DFT results

- CC(C)O adsorbed on Mo(111): rev-vdW-DF2 minimum bond length from adsorbed-species carbon to surface molybdenum 2.02 angstrom, minimum bond length from adsorbed-species oxygen to surface molybdenum 2.20 angstrom, C–C bond distance in the adsorbate 1.42 angstrom, C-O bond length of the adsorbed species 1.39 angstrom